Formula, Symmetry, System, Theory, Remark, Result
Ru(acac)2(CO)2 adsorbed on Ru(0001) precovered with 23.9 B per nm², -, "1.59 nm² cell, acac: acetylacetonate", rev-vdW-DF2, this method missed its lab check on clean surfaces; the surface itself rearranges; the search may have missed a lower arrangement of the layer, adsorption energy ΔE_ads (exothermic negative) -1.96 eV; coverage-induced change in adsorption energy from the clean surface (positive if weaker) 0.92 eV
CoSi₂, #225, "added Pt atom, occupying a Co site after displacing its Co atom", r2SCAN, probably only metastable against splitting into two defects, relaxation volume in a 192-site supercell 12.2 Å³; separation between the defect atom and its nearest Si neighbour 2.47 Å; net atomic charge of the Pt defect atom from Bader analysis -2.33 e
polar Pca2₁ phase of Hf₀.₅Zr₀.₅O₂ with 3.12 cat.% Y and F on 1.56% of anion sites, -, "σ = 0, one Zr₁₆Hf₁₅YO₆₃F SQS supercell, coherent polarization reversal with polar/spacer layer exchange", r2SCAN, not checked against measurements; another path to the same state is lower, energy barrier for polarization reversal 73.0 meV per formula unit
polar o-phase (Pca21) ZrO₂(001) capacitor with NiO₂-terminated LaNiO₃(001) top and bottom electrodes shorted together, -, "8 cation planes, Pm-3m perovskite LaNiO₃ strained to fit the film, abrupt monodomain, fluorite (cubic) polarization reference", PBEsol on r2SCAN+rVV10 geometries, "the same calculation in r2SCAN+rVV10 missed its lab check; the electrode is strained by up to 5.7%; an electrode reconstructed; sensitive to spin; carriers spilled into the film in r2SCAN+rVV10, so barriers and fields reflect a pinned band edge, not the interface; includes any change in the interface's bonding", Δφ_Bn on switching P from pointing toward the electrode to pointing away from it -0.01 eV
a shorted capacitor of polar (Pca21) Hf0.5Zr0.5O2 (001) between Ti-ended TiN(111) electrodes, -, "8 cation planes thick, ordered alloy, rock-salt TiN strained to fit the film, abrupt single-domain model, polarization counted from cubic fluorite, with W in place of all the outermost cations and 1 O added for each outermost cation at its top interface, polarized away from the top interface", PBEsol with a finer k-mesh on r2SCAN+rVV10 geometries, the same calculation in HSE06 missed its lab check; the film became distorted at an interface, electron barrier height for polarization directed away from the interface 1.94 eV; electron barrier height for polarization directed toward the interface 0.27 eV; p-type Schottky barrier with polarisation pointing away from the interface 2.08 eV; Schottky barrier for holes Φ_Bp (P toward the contact) 3.76 eV
ligand-transfer intermediate in the gas-phase reaction WBr₅ + AlI₃ → WBr₄I + AlBrI₂, -, "spin doublet, holding both the reactant bond and the product bond", ωB97X-D3(BJ), -, separation of the aluminum and bromine atoms between which the reaction forms a bond 2.39 Å; Mayer bond order of the Al–Br bond formed in the reaction 0.75
a free-standing (-111) film of 6 cation layers cut from monoclinic (P21/c) ZrO2, -, "bare, doped with 2 In for Zr and 1 O vacancy per 44 Å² cell, dopants in the middle layers", r2SCAN+rVV10, not checked against measurements, "dopant solution energy per In atom, bixbyite In₂O₃ consumed and monoclinic ZrO₂ released 1.045 eV per In; magnitude of the doping-induced change in the vacuum-level step 0.12 eV"
diamond-cubic Ge, Fd-3m, "interstitial Al, charge +1", PBEsol (partly with r2SCAN force constants) + T-matrix, "not checked against measurements; from a small supercell, whose images affect the defect strongly; the host's gap nearly or wholly closes in this functional", "frequency of the lowest phonon-scattering resonance, sharp or broad, determined from scattering phase shifts 4.0 THz"
amorphous In-Zn-O with In:Zn = 1:3, -, "O atom (neighbours Zn at 1.95 Å (which has 4 O), Zn at 1.97 Å (4 O), Zn at 1.97 Å (4 O), Zn at 2.05 Å (6 O); 3.33 Å from the defect) at interstitial H (charge -1; as H on metal; nearest metals Zn at 1.6 Å, Zn at 1.9 Å, In at 2.2 Å, Zn at 3.0 Å and Zn at 3.1 Å)", LAK ΔSCF on r2SCAN geometries, "not checked against measurements; a learned potential made the glass; usually not the lowest form at this charge; without the cell's charged background, about 0.2 eV higher per unit of positive charge", ΔBE(O 1s) relative to the O mean in the defect-free film -0.44 eV
amorphous In-Zn-O with In:Zn = 1:2, -, "O atom (bonded to 1 In and 2 Zn; 2.59 Å from the defect) at interstitial H (charge -1; as H on metal; nearest metals In at 1.9 Å, Zn at 2.0 Å, In at 2.2 Å, In at 3.2 Å and In at 3.2 Å)", LAK on r2SCAN geometries, such values missed their lab check; a learned potential made the glass; usually not the lowest form at this charge, ¹⁷O quadrupolar coupling constant C_Q 3.19 MHz
"HfO₂:La (monoclinic P21/c, 6.25 cat.% La, compensating V_O at 1.56% of O sites, dopants sequentially filling adjacent cation planes ⊥ polar-phase c axis)", -, Hf₃₀La₂O₆₃ cell at its equilibrium lattice parameters, r2SCAN, not checked against measurements, calculated E_gap (counting any defect levels) 4.01 eV
m-ZrO₂, -, "Mn_Zr defect, charge +1, spin 2, about C1 symmetry, nucleus: O with 1 Mn at 1.89 Å and 3 Zr at 2.19 to 2.32 Å, 1.89 Å from the atom with the most spin", DD-PBE0 on HSE06 geometries, -, isotropic ¹⁷O HFCC 2.09 MHz; anisotropic ¹⁷O hyperfine coupling constant b (A∥ = a + 2b) 3.03 MHz; ¹⁷O quadrupole coupling constant -4.66 MHz; spin density integrated over the atom's Voronoi cell -0.017 electrons
"(In, Nb) co-doped CaTiO₃ perovskite (1 In and 1 Nb on Ti sites per 8 f.u.)", -, "space group P1, fully optimized lattice, most stable atomic arrangement found", r2SCAN+rVV10, not checked against measurements, effective number of nearest neighbors around Ti 5.8; maximum displacement of titanium atoms from their ideal sites 0.12 Å; mean distance between niobium and its coordinating neighbours 1.974 Å; shortest Nb–ligand distance 1.928 Å; effective number of nearest neighbors around Nb 5.9; maximum displacement of niobium atoms from their ideal sites 0.03 Å
β-Si3N4(0001) with 6.0 NH2 and 6.0 NH per nm², -, "band of the antisymmetric Si-N stretch of N bonded to two C and Si (mixed with the symmetric N-C stretch of CH3 bonded to N; one mode per cell) at the reacting site after the step N-H* + SiMe2(NMe2)2 → N-SiMe(NMe2)2* + CH4, 1.5 nm² cell", rev-vdW-DF2, such values missed their lab check in r2SCAN+rVV10; the product may have lower forms, harmonic frequency ω 655 cm-1
amorphous In-Ga-Zn oxide (In:Ga:Zn = 2:3:1), -, "O atom (bonded to 3 In and 1 Ga; 2.94 Å from the defect) at interstitial H (charge +1; as a hydroxyl; nearest metals Ga at 2.5 Å, In at 2.6 Å, In at 2.8 Å, In at 2.8 Å and In at 3.1 Å)", r2SCAN, "such values missed their lab check; a learned potential made the glass; the sign means little, as η is near 1", ¹⁷O quadrupolar coupling constant C_Q -2.52 MHz; electric field gradient asymmetry parameter 0.94
"hydroxylated α-Al2O3(0001), with 15.3 bridging OH per nm²", -, "Cl atom (in a molecule with no bond to the surface; bonded to 3 F) of intact adsorbed ClF3, coverage 0.73 per nm²", r2SCAN+rVV10, -, length of the shortest chlorine–fluorine bond 1.69 Å; maximum Cl–F bond length 1.81 Å; height h above the top non-H atom of the adsorbate-free slab 2.2 Å